DFT results

Ti2ZrBa3O9 (Pmm2), (001)-plane biaxial strain: +3.6% by r2SCAN (remark: doubtful) => direction-averaged hole mass mh (harmonic mean) 1.341 mₑ
B4N3P (Cm), under +1.2% shear between [010] and [100] by PBE => direction-averaged hole mass mh (harmonic mean) 0.357 mₑ, strain-induced change in total energy 0.755 meV per atom, shear stress τ 2.713 GPa
Ti3SrBa2O9 (Pm), (001)-plane biaxial strain: +2.4% by r2SCAN (remark: doubtful) => direction-averaged hole mass mh (harmonic mean) 1.256 mₑ
2H-SiC (P63mc), +2.4% biaxial strain in the (10-10) plane, other dimensions held by PBEsol => direction-averaged hole mass mh (harmonic mean) 0.644 mₑ, strain-induced change in total energy 20.44 meV per atom, ⟨σ∥⟩ (tension positive) 12.62 GPa [measured: unstrained SiC (6H, P63mc): hole mass 1 m_e]
Al4AsSb3 (Cm), biaxially strained by +1.5% in the (010) plane, cell otherwise fixed by GLLB-SC => direction-averaged hole mass mh (harmonic mean) 0.224 mₑ
cubic K2TeCl6 (Fm-3m), at 1 GPa by PBE => direction-averaged hole mass mh (harmonic mean) 1.843 mₑ
SnSrLi2S4 (I-42m), +2.4% uniaxial strain parallel to [100] by PBEsol => direction-averaged hole mass mh (harmonic mean) 0.757 mₑ, strain-induced change in total energy 2.534 meV per atom, tension-positive uniaxial stress 1.553 GPa
MoWS2Se2 (P-6m2) by GFN1-xTB (tight binding) => direction-averaged hole mass mh (harmonic mean) 1.048 mₑ, modulus of rigidity (Hill average) 29.96 GPa, Hill Young's modulus EH 75.84 GPa, c11 166.7 GPa, c12 31.82 GPa
PbSi2C3 (Imm2), +0.8% uniaxial strain parallel to [010] by mBJ => direction-averaged hole mass mh (harmonic mean) 0.839 mₑ
Al2YLaO6 (I-42m) by r2SCAN+rVV10 (remark: doubtful) => direction-averaged hole mass mh (harmonic mean) 1.132 mₑ
TiZr3O6Se2 (Pm), at 6 gigapascals by r2SCAN => direction-averaged hole mass mh (harmonic mean) 0.592 mₑ
Mo2W2S3Se5 (Pm), (001)-plane biaxial strain: +1.2% by PBE+D3(BJ) => direction-averaged hole mass mh (harmonic mean) 0.779 mₑ, strain-induced change in total energy 4.020 meV per atom, ⟨σ∥⟩ (tension positive) 2.880 GPa
Li4ZrTiSi2O10 (P4mm) by PW91+U => direction-averaged hole mass mh (harmonic mean) 1.558 mₑ
HfGeO4 (P-4m2) by AM05 (remark: doubtful) => direction-averaged hole mass mh (harmonic mean) 1.647 mₑ
TiAlPbLaO6 (P42/mmc), (001)-plane biaxial strain: -1% by mBJ (remark: doubtful) => direction-averaged hole mass mh (harmonic mean) 0.897 mₑ
BiNbK2O6 (Fm-3m) by PW91 (remark: doubtful) => direction-averaged hole mass mh (harmonic mean) 1.456 mₑ